Computed values

P63/mmc Ti3SiC2(0001) deposited on Fm-3m CoSi2(110) was studied in r2SCAN+rVV10, where its W_sep equals 4.82 J/m^2, its shortest interatomic distance across the interface equals 2.31 Å and its work function difference (film minus the substrate) equals -0.18 eV.
Within r2SCAN with hybrid band edges, a-Sc0.5Si0.5O1.07N0.46 in contact with GaN (remark: a learned potential made the glass) is found to have a hole tunneling barrier of 0.084 eV.
Within r2SCAN with HSE06 band edges, Ni2In on GaN(000-1) (remark: this method failed its lab check) is found to have an Ec − EF at the interface of 1.93 eV and an EF − Ev at the interface of 1.22 eV.
Pm-3m BaSnO3(110) on P-4m2 AlGaAs2(100) [zincblende (110)] was studied in r2SCAN+rVV10 with HSE06 band edges, where its valence band lineup (film measured from the substrate) equals -3.28 eV and its conduction band lineup (film measured from the substrate) equals -2.44 eV.
I4/mmm SrGa4(101) deposited on Pnma LaInO3(001) was studied in r2SCAN+rVV10, where its shortest interatomic distance across the interface equals 1.90 Å and its interface dipole potential step ΔV equals -1.05 eV.
Within r2SCAN+rVV10 with HSE06 band edges, the interface between Nb(110) and Sr-terminated SrZrO3(101) is found to have an Ec − EF at the interface of 0.82 eV.
Er on ZnTe(001) was studied in r2SCAN with HSE06 band edges (remark: this method failed a lab check: a barrier's change between two contacts on one III–V crystal; this method failed a lab check: a barrier's change between two nitrides or other such compounds on Si or Ge; 4f levels left out), where its Ec − EF at the interface equals 0.77 eV and its EF − Ev at the interface equals 1.19 eV.
Within r2SCAN+rVV10, P-6m2 NbN(10-10) on I4/mmm CaO2(001) (remark: this method failed a lab check: work of separation) is found to have a W_sep of 0.50 J/m^2.
Al0.75Ga0.25As/In0.5Ga0.5As0.0625P0.9375 on GaAs(110) was studied in HSE06 with spin–orbit coupling, where its conduction band lineup (second layer measured from the first layer) equals -0.099 eV, its valence band lineup (first layer measured from the second layer) equals 0.007 eV, its theoretical band gap Eg of the first layer equals 1.954 eV and its theoretical band gap Eg of the second layer equals 1.862 eV.
I41/amd BaCu2O2(001) on Pnma PrScO3(101) was studied in r2SCAN+rVV10 with HSE06 band edges (remark: 4f levels left out), where its valence band lineup (film measured from the substrate) equals 1.68 eV and its conduction band lineup (film measured from the substrate) equals -1.81 eV.
RhBi on AlN(000-1) was studied in r2SCAN with HSE06 band edges (remark: this method failed its lab check), where its Ec − EF at the interface equals 3.90 eV and its EF − Ev at the interface equals 1.71 eV.
the interface between ScCu2Ga and AlGaN2(0001) was studied in r2SCAN with HSE06 band edges (remark: this method failed its lab check), where its Ec − EF at the interface equals 1.52 eV and its EF − Ev at the interface equals 2.66 eV.
P-4m2 AlInP2(001) [zincblende (100)] on F-43m AlAs(100), lattice match 2 was studied in r2SCAN+rVV10 (remark: not checked against measurements), where its valence band lineup (film measured from the substrate) equals -0.10 eV and its conduction band lineup (film measured from the substrate) equals 0.04 eV.
Within HSE06 with spin–orbit coupling, the GaSb0.375As0.625–In0.25Al0.75P0.9375Sb0.0625 heterointerface, coherently strained to (001)-oriented GaAs is found to have a conduction band lineup (second layer measured from the first layer) of -0.167 eV, a valence band lineup (first layer measured from the second layer) of 1.163 eV, a theoretical band gap Eg of the first layer of 0.859 eV and a theoretical band gap Eg of the second layer of 1.855 eV.
Within r2SCAN+rVV10, the interface between Cu(111) and C54-type TiSi2(010) is found to have an interfacial spacing d of 1.69 Å.
Within r2SCAN+rVV10, Cmcm Gd3NbO7(100) on C2/m Zn2V2O7(021) is found to have a W_sep of 1.39 J/m^2 and a shortest interatomic distance across the interface of 1.77 Å.
TiNBr/CdI2 bilayer was studied in HSE06 with r2SCAN's spin-orbit shift, where its theoretical band gap Eg of the bottom layer equals 3.116 eV and its theoretical band gap Eg of the top layer equals 1.597 eV.
Within r2SCAN+rVV10 with dielectric-dependent hybrid r2SCAN band edges, P-4m2 CdZnTe2(001) [zincblende (100)] on F-43m CdSe(100), lattice match 3 (remark: not checked against measurements) is found to have a valence band lineup (film measured from the substrate) of 0.82 eV and a conduction band lineup (film measured from the substrate) of 0.87 eV.
Pnma GeS(100) on Fm-3m LaN(100) was studied in r2SCAN+rVV10, where its W_sep equals 0.95 J/m^2, its shortest interatomic distance across the interface equals 1.89 Å and its interface dipole potential step ΔV equals 1.90 eV.
Pbcn V2C(110) on P3121 Te(10-10) was studied in r2SCAN+rVV10 with HSE06 band edges (remark: this method failed a lab check: a barrier's change between two metals on one substrate), where its Ec − EF at the interface equals 0.36 eV and its EF − Ev at the interface equals 0.05 eV.
Nb3Hf/a-HfO2 was studied in r2SCAN (remark: a learned potential made the glass), where its vacuum WF of the gate electrode with the dielectric removed equals 3.669 eV and its unrelaxed work of adhesion equals 3.702 J/m^2.
ZrNBr on WS2 was studied in HSE06 with r2SCAN's spin-orbit shift, where its theoretical band gap Eg of the bottom layer equals 2.044 eV and its theoretical band gap Eg of the top layer equals 2.579 eV.
Within r2SCAN+rVV10, the interface between Au(111) and CaMoO4(001) (remark: this method failed a lab check: a work of adhesion's change between two substrates) is found to have a W_sep of 0.48 J/m^2, a min(W_sep, 2γ_metal) of 0.48 J/m^2 and a wetting angle of 128 degrees.
Within r2SCAN+rVV10 with HSE06 band edges, a Pm-3m ThTe(110) contact to F-43m BN(110) (remark: this method failed a lab check: a barrier's change between two metals on one substrate) is found to have an Ec − EF at the interface of 2.46 eV and an EF − Ev at the interface of 3.33 eV.